DFT results

DFT (r2SCAN) predicts that the (0 0 1) monoclinic intermetallic Sc5Co2 surface in No. 15 (d_slab = 9.5 Å) has a surface energy of 1.46 J/m2.